Computed values

Ti grain-boundary diffusion in fcc Al along the Σ5 (310)[001] symmetric tilt boundary; DFT (PBEsol) (remark: the same calculation in r2SCAN missed its lab check); substitutional titanium energy relative to the most stable titanium state there 0.00 eV; ΔE(Ti_Al–V_Al) vs. the lowest-energy Ti configuration there 0.72 eV; relative energy of the Ti interstitial or interstitialcy, referenced to the most stable Ti state there 0.34 eV
Ti diffusion along the Σ17 (530)[001] symmetric tilt grain boundary in bcc Mo; RPBE (remark: the same calculation in r2SCAN missed its lab check); substitutional titanium energy relative to the most stable titanium state there 0.00 eV; ΔE(Ti_Mo–V_Mo) vs. the lowest-energy Ti configuration there 1.12 eV; relative energy of the Ti interstitial or interstitialcy, referenced to the most stable Ti state there 1.36 eV
Ti diffusion along the bcc W Σ5[001](210) STGB; DFT (PBEsol) (remark: the same calculation in r2SCAN missed its lab check); substitutional titanium energy relative to the most stable titanium state there 0.00 eV; ΔE(Ti_W–V_W) vs. the lowest-energy Ti configuration there 0.37 eV; relative energy of the Ti interstitial or interstitialcy, referenced to the most stable Ti state there 2.45 eV
Ti diffusion in bulk Rh; DFT (PBEsol) (remark: the same calculation in r2SCAN missed its lab check); substitutional titanium energy relative to the most stable titanium state there 0.00 eV; ΔE(Ti_Rh–V_Rh) vs. the lowest-energy Ti configuration there 1.97 eV